DFT results

With PBEsol+D3(BJ), we obtain for CuIn2GeO6 (P-6m2) a largest on-site spin moment of 0.598 μB. Calculations on rhombohedral MnVO3 (R-3) with PBEsol+U yield a largest on-site spin moment of 4.363 μB. Calculations on monoclinic V5Bi3O14 (Cm) with PBE+U yield a largest on-site spin moment of 1.470 μB. Calculations on NiRh2F8 (P21/c) with r²SCAN yield a largest on-site spin moment of 1.750 μB. Calculations on trigonal Ba3ZnV2O9 (P-3m1) with PBE+U yield a largest on-site spin moment of 0.000 μB. With vdW-DF-C09, we obtain for tetragonal La2CoSnO6 (P4/mmm) (at p = 9 GPa) (remark: doubtful) a largest on-site spin moment of 0.480 μB. Calculations on hexagonal MnNBr (P-6m2) with r2SCAN+rVV10 (remark: not the ground state) yield a largest on-site spin moment of 4.423 μB. Calculations on tetragonal KEuFe4As4 (P4/mmm) with PBE+U yield a largest on-site spin moment of 6.730 μB. With r²SCAN, we obtain for monoclinic Li3MnB2O6 (P21/c) a largest on-site spin moment of 3.770 μB. Calculations on cubic MgCr4O8 (F-43m) (antiferromagnetic order between adjacent (001) planes) with AM05 yield a largest on-site spin moment of 2.316 μB. With GGA-PBE, we obtain for orthorhombic La3Co4Ge4 (Immm) a largest on-site spin moment of 0.000 μB. Calculations on colquiriite-type LiCaVF6 with r²SCAN yield a largest on-site spin moment of 1.850 μB.